LAK on r²SCAN geometries run on amorphous ternary oxide containing gallium and zinc in a mole ratio of 1 to 2, O atom (neighbours Ga at 1.84 Å (which has 3 O), Ga at 1.94 Å (5 O), Zn at 2.12 Å (4 O); 2.99 Å from the defect) at an O vacancy (charge +1; the missing O was bonded to 3 Ga and 1 Zn; nearest metals Ga at 1.7 Å, Ga at 1.9 Å, Ga at 2.3 Å, Zn at 2.4 Å and Ga at 3.1 Å) (remark: a learned potential made the glass; this form is never the stable one in HSE06) finished: l = 0 component of the spin population in the atom's PAW augmentation sphere = 0.003 electrons, α minus β p-electron population in the atom's PAW sphere = 0.053 electrons
HSE06 on r²SCAN geometries run on low-density a-InGaZnO4 model with ρ = 5.24 g·cm⁻³, H atom (neighbours Zn at 1.71 Å (which has 3 O), Zn at 1.73 Å (4 O); nearest O at 2.89 and 2.97 Å) at an O vacancy holding one H (charge 0; as H on metal; the missing O was bonded to 2 In and 2 Zn; nearest metals Zn at 1.8 Å, Zn at 2.0 Å, Ga at 3.3 Å, In at 3.3 Å and In at 3.4 Å) (remark: a learned potential made the glass; it may ionize in a larger cell; this form is never the stable one in HSE06) finished: l = 0 component of the spin population in the atom's PAW augmentation sphere = 0.003 electrons
HSE06 on r²SCAN geometries run on amorphous ternary oxide containing gallium and zinc in a mole ratio of 2 to 1, Zn atom (neighbours O at 1.90, 2.01, 2.06 and 2.11 Å; nearest metal Ga at 2.73 Å; 2.24 Å from the defect) at an O vacancy (charge +1; the missing O was bonded to 2 Ga and 1 Zn; nearest metals Ga at 1.9 Å, Zn at 2.2 Å, Ga at 2.7 Å, Ga at 3.1 Å and Ga at 3.3 Å) (remark: a learned potential made the glass; this form is never the stable one in HSE06) finished: l = 0 component of the spin population in the atom's PAW augmentation sphere = 0.003 electrons, α minus β p-electron population in the atom's PAW sphere = 0.003 electrons, d component of the site-projected spin magnetisation (PAW sphere) = 0.004 electrons